Computed values

InGaZnO₄ (amorphous, low density, 5.24 g/cm³), Ga atom (neighbours O at 1.82, 1.84 and 1.87 Å; nearest metal Zn at 2.89 Å; 1.75 Å from the defect) with the most spin in its sphere at an O vacancy holding one H (charge 0; as H on metal; the missing O was bonded to 1 Ga and 2 Zn; nearest metals Ga at 1.7 Å, Zn at 1.8 Å, Zn at 1.8 Å, In at 3.1 Å and Zn at 3.5 Å) by LAK on r2SCAN geometries (remark: a learned potential made the glass; it may ionize in a larger cell; this form is never the stable one in HSE06) → net s spin on the atom (in its PAW sphere) 0.059 electrons, net p spin on the atom (in its PAW sphere) 0.078 electrons, net d spin on the atom (in its PAW sphere) 0.010 electrons